Relaxed structures from a DFT study of the aqueous cleavage of the In-P bond of In(OH)2(H2O)-PH2 (a cluster model of InP) by HF; 2 further explicit waters

They can include metastable forms and fragments. Learned potentials proposed many of the starting structures.

The reactants' complex (1 F, 11 H, 1 In, 5 O and 1 P atoms, singlet), relaxed in B3LYP-D4 in a continuum of water:
19
pbc="F F F"
O 0.851 -1.09 1.164
In 0.84 -0.674 -1.013
O 1.488 1.264 -0.782
O -1.321 -0.284 -1.154
P 1.509 -2.599 -2.446
F -2.27 1.192 0.561
O -0.413 3.072 0.005
O -0.814 0.37 2.513
H 0.654 -2.017 1.378
H 1.978 1.55 -1.568
H -1.745 0.326 -0.425
H -1.854 -1.094 -1.195
H 2.735 -2.771 -1.745
H 0.797 -3.518 -1.625
H 0.208 -0.521 1.715
H 0.3 2.457 -0.299
H -1.154 2.463 0.223
H -0.368 1.142 2.893
H -1.418 0.733 1.8

The products' complex (1 F, 11 H, 1 In, 5 O and 1 P atoms, singlet), relaxed in B3LYP-D4 in a continuum of water:
19
pbc="F F F"
O 1.744 -1.215 0.248
In -0.047 -0.829 -0.674
O -1.58 0.382 0.007
O -0.94 -2.599 0.47
P 2.13 2.618 0.576
F -0.453 -1.781 -2.439
O -3.168 -1.346 1.242
O 0.796 0.913 -1.947
H 2.4 -0.567 -0.05
H -1.854 0.999 -0.689
H -0.391 -2.87 1.224
H -1.816 -2.301 0.85
H 3.365 2.169 1.107
H 1.383 2.437 1.767
H -2.73 -0.594 0.749
H -3.948 -1.583 0.719
H 1.473 0.625 -2.583
H 2.381 4.001 0.765
H 1.256 1.541 -1.341

An intermediate (1 F, 11 H, 1 In, 5 O and 1 P atoms, singlet), relaxed in B3LYP-D4 in a continuum of water:
19
pbc="F F F"
O -1.754 0.985 -0.154
In -1.302 -1.033 -0.195
O 0.614 -0.852 -1.316
O 2.111 0.983 -0.26
P -2.649 -3.032 -0.838
F -0.39 -1.133 1.678
O 0.12 2.84 -0.449
O 1.908 0 2.301
H -2.545 1.168 -0.684
H 1.108 -1.687 -1.366
H 2.121 0.709 0.69
H 1.249 -0.157 -0.919
H -1.48 -3.803 -1.09
H -2.769 -2.591 -2.185
H 1.469 1.737 -0.297
H 0.039 3.449 0.3
H -0.619 2.173 -0.329
H 1.027 -0.42 2.13
H 1.744 0.665 2.987

An intermediate (1 F, 11 H, 1 In, 5 O and 1 P atoms, singlet), relaxed in B3LYP-D4 in a continuum of water:
19
pbc="F F F"
O 0.321 -1.482 -1.326
In 0.031 -0.637 0.535
O 0.484 -1.268 2.438
O 2.243 -0.028 0.396
P -2.659 -0.843 0.668
F 1.888 2.212 -0.764
O 1.272 0.603 -2.882
O -0.305 1.538 0.182
H -0.517 -1.826 -1.671
H -0.308 -1.633 2.862
H 2.643 0.084 1.272
H 2.273 0.879 -0.047
H -3.295 -0.023 1.619
H -3.367 -0.523 -0.505
H -3.187 -2.108 0.986
H 1.526 1.247 -2.183
H 0.917 -0.165 -2.372
H 0.56 1.945 -0.198
H -0.522 2.029 0.991

An intermediate (1 F, 11 H, 1 In, 5 O and 1 P atoms, singlet), relaxed in B3LYP-D4 in a continuum of water:
19
pbc="F F F"
O 0.981 2.299 -0.585
In 0.225 0.556 0.276
O 0.435 0.837 2.332
O 0.049 -0.503 -1.796
P -2.407 1.119 0.045
F 1.224 -2.606 -0.896
O -0.459 -1.621 0.785
O 2.287 -0.518 0.16
H 0.617 2.408 -1.476
H 0.469 1.788 2.519
H 0.556 -0.02 -2.468
H 0.509 -1.388 -1.676
H -3.316 0.205 0.612
H -2.931 1.256 -1.255
H -2.829 2.326 0.636
H -0.273 -1.824 1.716
H 0.141 -2.212 0.242
H 2.645 -0.678 1.048
H 2.077 -1.422 -0.223

An intermediate (1 F, 11 H, 1 In, 5 O and 1 P atoms, singlet), relaxed in B3LYP-D4 in a continuum of water:
19
pbc="F F F"
O 1.882 -0.318 -0.127
In 0.071 0.598 0.328
O -0.564 0.244 -1.831
O -1.528 -0.588 0.931
P 0.81 1.34 2.846
F -0.238 2.602 -0.024
O 1.719 -0.945 -2.691
O -2.858 -1.1 -1.299
H 2.625 0.135 0.299
H -2.485 -0.98 -0.378
H -1.933 -0.244 1.742
H 1.941 -0.768 -1.732
H -0.144 2.045 3.605
H 1.174 0.324 3.752
H -2.866 -2.057 -1.451
H 1.921 2.2 2.95
H 0.148 -0.265 -2.3
H 1.71 -1.909 -2.781
H -1.386 -0.312 -1.839

An intermediate (1 F, 11 H, 1 In, 5 O and 1 P atoms, singlet), relaxed in B3LYP-D4 in a continuum of water:
19
pbc="F F F"
O 1.152 -1.283 -0.172
In -0.068 0.053 0.913
O 1.119 1.845 0.034
O -1.263 -1.824 1.693
P -1.564 0.011 -1.44
F 1.144 0.047 2.614
O 2.459 0.377 -1.756
O -1.567 1.28 1.677
H 1.763 -1.733 0.431
H 0.548 2.538 -0.334
H -0.698 -2.598 1.851
H -1.712 -1.655 2.538
H -2.559 0.986 -1.658
H -0.833 0.139 -2.64
H 2.01 -0.359 -1.237
H 1.651 1.484 -0.731
H -1.352 1.504 2.596
H -2.302 -1.154 -1.735
H 2.071 0.342 -2.643

The products' complex (1 F, 11 H, 1 In, 5 O and 1 P atoms, singlet), relaxed in B3LYP-D4 in a continuum of water:
19
pbc="F F F"
O 0.66 -2.338 1.538
In -0.222 -0.845 0.403
O -0.929 0.303 -1.17
O -2.146 -2.181 0.219
P 0.881 3.426 -0.508
F -1.022 0.284 1.973
O 0.669 -2.123 -1.37
O 1.779 0.328 0.373
H 0.54 -2.126 2.476
H -1.342 1.101 -0.808
H -2.335 -2.687 1.027
H -2.953 -1.67 0.039
H -0.452 3.74 -0.142
H 0.704 3.645 -1.897
H 0.119 -2.095 -2.17
H 0.758 -3.065 -1.152
H 1.629 1.279 0.166
H 1.418 4.708 -0.225
H 2.244 0.315 1.227

The reactants' complex (1 F, 11 H, 1 In, 5 O and 1 P atoms, singlet), relaxed in B3LYP-D4 in a continuum of water:
19
pbc="F F F"
O 0.675 -1.011 -1.82
In 0.416 -0.336 0.443
O 0.622 1.612 -0.257
O -0.596 0.497 2.388
P 1.796 -2.159 1.45
F -3.003 0.165 1.752
O -1.7 -0.792 -0.091
O -0.081 1.384 -2.794
H 0.453 -0.211 -2.37
H 0.199 2.231 0.356
H -1.601 0.402 2.264
H -0.364 -0.034 3.167
H 2.902 -1.908 0.591
H 2.283 -1.32 2.491
H 1.599 -1.226 -2.027
H -1.952 -0.41 -0.947
H -2.341 -0.396 0.625
H 0.157 1.641 -1.856
H 0.535 1.87 -3.363
